Calculated properties

Q: What does DFT (r2SCAN) give for Ga₄Zn₂Ca in I4/mmm, No. 139?
A: The volume per atom is 18.4 Å^3/atom.

Task: estimate the HSE06+BSE result for Sr₃SSe₂ in Immm, No. 71.
Answer: index of refraction at 589 nm (excitons included) 2.465

Q: What does DFT (r2SCAN) give for InHg₂AgSeS₃ in Cm, No. 8?
A: The calculated density is 6.350 g cm⁻³, the average nearest-neighbour interatomic distance is 2.524 Å, the unit-cell parameter a is 8.447 Å, the lattice parameter b is 8.440 Å, the c lattice constant is 7.207 Å and the β (conventional cell) is 125.6 deg.

Task: estimate the DFT (r2SCAN) result for AgKPCl₆ in C2, No. 5.
Answer: mean density of states in a window of roughly ±0.2 eV centred on EF 0.338 states/eV per atom

Q: What does DFT (r2SCAN) give for MoRe₂TaP₄ in P3m1, No. 156?
A: The enthalpy of formation is -0.49 eV atom⁻¹.

Task: estimate the r2SCAN+rVV10 result for SnTiS₄ in I4̄, No. 82.
Answer: calculated band gap Eg 1.28 eV

Task: estimate the MACE-MPA-0 (machine-learned potential) result for K₂SiH₆ in Fm3̄m, No. 225.
Answer: volume per atom 13.4 Å^3/atom

Task: estimate the DFT (PBEsol) result for GaPd₂La₂As in P6̄m2, No. 187.
Answer: C33 92.51 GPa, C44 14.72 GPa, free-carrier plasma energy averaged over all directions 3.351 eV, unscreened plasma energy in the basal plane 3.598 eV, intraband plasma frequency ωp (E ∥ c) 2.795 eV and direction-averaged resistivity scaling figure of merit (ρ0λ) 17.40 10⁻¹⁶ Ω m²

Q: What does DFT (r2SCAN) give for Tl2HSeBr in P21/m?
A: The shortest bond length from Br to its first coordination sphere is 3.124 Å and the largest Br–ligand distance in the first coordination shell is 3.124 Å.

Q: What does hybrid DFT (HSE06) give for CrNa₃H₆ in R3̄, No. 148?
A: The maximum local spin moment is 2.360 Bohr magnetons.

Q: What does DFT-LDA give for Mg3Pt2In in P4/mmm?
A: The bulk modulus is 86 GPa.

Task: estimate the r2SCAN+rVV10 result for Pb₂Sn₂S₂TeSe in Pm, No. 6 (+1.2% uniaxial strain along [100]) (remark: without LO-TO splitting).
Answer: highest phonon wavenumber at q = 0 (without LO–TO splitting) 267 cm-1

Q: What does optB86b-vdW give for AlY₃Mg₂ in P3̄m1, No. 164 (on the lattice of Mg2Y3In)?
A: The mean density of states in a window of roughly ±0.2 eV centred on EF is 0.998 states/eV per atom.

Q: What does DFT (PBEsol) give for ordered CaS₀.₈Se₀.₂ in I4/mmm, No. 139?
A: The volume per atom is 23.0 Å^3/atom.

Task: estimate the AM05 result for Sr3CaSe8 in P2 (remark: doubtful: the gap is so narrow that the bands may be inverted).
Answer: harmonic mean of the directional hole effective masses 0.867 m_0

Q: What does HISS give for SrCu3Zn2 in P6/mmm (on the lattice of SrRh3Zn2)?
A: The calculated band gap Eg is 0.00 eV.

Q: What does HISS give for MnGeF₆ in P1̄, No. 2?
A: The calculated band gap Eg is 6.45 eV.

Q: What does DD-r2SCANH give for SnPbAuI7 in P1?
A: The calculated band gap Eg is 1.58 eV.

Task: estimate the TPSS result for NbTa₂ZrB₄ in Pmm2, No. 25.
Answer: mean density of states in a window of roughly ±0.2 eV centred on EF 0.237 states/eV per atom

Task: estimate the hybrid DFT (HSE06) result for NaGe₂H₃O₅ in P1, No. 1.
Answer: bulk modulus 35 GPa

Task: estimate the DFT (PBEsol) result for Cd2AsI in I-42d (at 1 GPa).
Answer: calculated band gap Eg 0.64 eV

Q: What does DFT (r2SCAN) give for Y4SbP2Se in P2/m?
A: The lowest optical phonon frequency at Γ (imaginary shown as negative) is 93.35 cm-1.

Q: What does hybrid DFT (HSE06) give for Ir2CuZn in P4mm (+0.75% uniaxial strain along [100])?
A: The mean density of states in a window of roughly ±0.2 eV centred on EF is 0.466 states/eV per atom, the ⟨vF⟩ is 4.969 10⁵ m/s, the strain energy Es is 0.740 meV atom⁻¹ and the axial stress under uniaxial loading (tensile positive) is 2.293 GPa.

Task: estimate the PBEsol+SOC result for Cs2KMoBr6 in Fm-3m.
Answer: maximum local spin moment 2.405 Bohr magnetons and highest atom-resolved orbital moment mL in absolute value 0.024 Bohr magnetons